{"formula": "InAlTe3", "sg": "P21/c, #14", "case": "(001) surface, 11.1 Å film", "xc": "HSE03", "electron affinity χ [eV]": 4.2}
{"formula": "Ir2Rh3", "sg": "P21/m, #11", "xc": "GGA-PBEsol", "N(E) within ~0.2 eV of EF [states/eV per atom]": 1.113, "GH [GPa]": 202.5, "Young's modulus (Voigt–Reuss–Hill average) [GPa]": 505.0, "Poisson's ratio from the Hill-averaged bulk and shear moduli": 0.247, "polycrystalline P-wave velocity [km s⁻¹]": 5.991, "polycrystalline shear wave velocity [km s⁻¹]": 3.472}
{"formula": "Sc4RuAg3", "sg": "P4/mmm, #123", "case": "(110) surface, 9.2 Å film", "xc": "r²SCAN", "mean nearest-neighbour distance [Å]": 2.786, "extent of the slab's atomic coordinates along the surface normal [Å]": 7.220, "shortest interatomic distance [Å]": 2.603}
{"formula": "LuAg4", "sg": "I4/m, #87", "xc": "HSE", "N(E) within ~0.2 eV of EF [states/eV per atom]": 0.271}
{"formula": "SrBi2O6", "sg": "P-31m, #162", "case": "substitutional Hf on the Bi site (Hf(Bi)), 1 in 6", "xc": "GGA-PBEsol", "substitution energy [eV]": -5.5}
{"formula": "TaPd2", "sg": "Immm", "case": "Pb substituting for Ta, 1 in 9", "xc": "GGA-PBEsol", "substitution energy [eV]": 1.7}
{"formula": "Ga6PAs4Sb", "sg": "Pmm2, #25", "case": "neutral Ga monovacancy (V(Ga)) (site 4 of 6), 24-atom cell, from the pure elements", "xc": "PET-OMAD-S (machine-learned potential)", "formation energy [eV]": 3.0}
{"formula": "Ga2Al2As3Sb", "sg": "P3m1, #156", "case": "substitutional Be on the Al site (Be(Al)) (site 2 of 2), 1 in 8", "xc": "HSE", "substitution energy [eV]": 1.1}
{"formula": "Ir2CoNiRh2Al8", "sg": "Imm2", "xc": "MACE-MPA-0 (machine-learned potential)", "bulk elastic modulus [GPa]": 167}
{"formula": "TiNi5Cu2", "sg": "I4/mmm, #139", "xc": "EAM (force field)", "lowest Γ-point phonon frequency excluding acoustic modes (imaginary reported as negative) [cm^-1]": 141.4}
{"formula": "Ba2SrMg", "sg": "P4/mmm, #123", "case": "(110) surface, 15.3 Å film", "xc": "MS0", "N(E) within ~0.2 eV of EF [states/eV per atom]": 1.251}
{"formula": "Ag3PdAu2Sn8", "sg": "Pm", "xc": "HSE", "calculated band gap [eV]": 0.0}
{"formula": "TiTaMo4", "sg": "Cmmm, #65", "case": "(010) surface, 9.5 Å film", "xc": "r²SCAN", "mean nearest-neighbour distance [Å]": 2.659, "extent of the slab's atomic coordinates along the surface normal [Å]": 7.682, "shortest interatomic distance [Å]": 2.647}
{"formula": "NbPt", "case": "(100) film, about 9 Å thick, with Ti for the outermost Nb", "xc": "GGA-PBEsol", "mean nearest-neighbour distance [Å]": 2.681, "thickness between the outermost atoms [Å]": 6.794, "distance from a substituted site to the nearest host atom in the film [Å]": 2.675}
{"formula": "8H-SiC", "case": "substitutional Ir on the Si site (Ir(Si)) (site 3 of 4), 4.17% Ir", "xc": "GGA-PBEsol", "calculated widest gap in the density of states around EF [eV]": 0.388, "calculated ε(lowest unoccupied) − ε(highest occupied) [eV]": 0.000, "measured": "undoped SiC (8H, P63mc): band gap = 2.86 eV (indirect, exciton gap)"}
{"formula": "Mg2Zr6Co3Ru5", "sg": "Pm, #6", "xc": "r²SCAN", "calculated band gap [eV]": 0.0}
{"formula": "AgIn", "sg": "P6/mmm, #191", "case": "neutral In monovacancy (V(In)) (site 1 of 2), 36-atom cell", "xc": "r²SCAN", "average outward breathing displacement of the defect's nearest neighbours [Å]": -0.027, "maximum host-atom displacement [Å]": 0.034}
{"formula": "312 MAX phase Zr3C2Sn", "case": "neutral Zr monovacancy (V(Zr)) (6-fold site), 36-atom cell", "xc": "r²SCAN", "N(E) within ~0.4 eV of EF [states/eV per atom]": 0.289}
{"formula": "Pb3CdSn2Se6", "sg": "P1, #1", "case": "substitutional Li on the Pb site (Li(Pb)) (site 1 of 3), 1 in 6", "xc": "GGA-PBEsol", "substitution energy [eV]": -0.7}
{"formula": "CaMg2Cu4", "sg": "I4/mmm, #139", "case": "(100) surface, 13.1 Å film", "xc": "DFT-LDA", "work function [eV]": 4.2}
{"formula": "K3AgAu2As2", "sg": "C2/m, #12", "xc": "GGA-PBEsol", "bulk elastic modulus [GPa]": 27}
{"formula": "Pd5Ag", "case": "film with its surfaces parallel to the (010) planes, about 12 Å thick, with Pt for the outermost Pd", "xc": "HSE", "work function [eV]": 5.9}
{"formula": "Nb4CoRh3", "sg": "Fmm2, #42", "xc": "r2SCAN+rVV10", "volume [Å³/atom]": 15}
{"formula": "KFeF3", "sg": "Pm-3m, #221", "case": "substitutional O on the F site (O(F)), 16.7% O", "xc": "DFT-LDA", "N(E) within ~0.4 eV of EF [states/eV per atom]": 0.472, "spin polarization P close to the Fermi level [%]": -88.61, "net spin magnetic moment per cell [μ_B]": 8.956, "highest spin moment of any atom [μ_B]": 4.006}
{"formula": "cubic Mg2Ge", "case": "neutral Cu in an interstitial position (Cu(i)), 24-atom cell, Ge-rich", "xc": "rSCAN", "formation energy [eV]": 1.1}
{"formula": "Ru2Rh3Pt4", "sg": "C2/m, #12", "xc": "optB88-vdW", "remark": "doubtful: it includes the strain energy of another functional's geometry", "formation energy [eV atom⁻¹]": 0.0}
{"formula": "CaNi4B", "sg": "P6/mmm", "case": "Al substituting for B, 1 in 6", "xc": "GGA-PBEsol", "N(E) within ~0.4 eV of EF [states/eV per atom]": 0.860}
{"formula": "TaMn4Al3", "sg": "P4/mmm, #123", "case": "(110) surface, 6.3 Å film", "xc": "HSE", "work function [eV]": 4.3}
{"formula": "InAlN2", "sg": "Pna21", "case": "(010) surface, 13.3 Å film", "xc": "HSE", "VBM depth below vacuum [eV]": 6.2}
{"formula": "Ca2Pt3CuAs4", "sg": "P-4m2", "case": "neutral As vacancy (site 3 of 3), 30-atom cell, from the pure elements", "xc": "HSE", "remark": "doubtful: it includes the strain energy of another functional's geometry", "formation energy [eV]": 2.9}
{"formula": "Cs2TeI4", "sg": "I4/mmm, #139", "case": "(101) surface, 19.3 Å film", "xc": "HSE", "mean nearest-neighbour distance [Å]": 3.253, "extent of the slab's atomic coordinates along the surface normal [Å]": 16.60, "shortest interatomic distance [Å]": 2.950}
{"formula": "PtPbAsO6", "sg": "P312, #149", "case": "neutral Li in an interstitial position (Li(i)), 27-atom cell, from the pure elements", "xc": "optB88-vdW", "remark": "doubtful: it includes the strain energy of another functional's geometry", "formation energy [eV]": -2.9}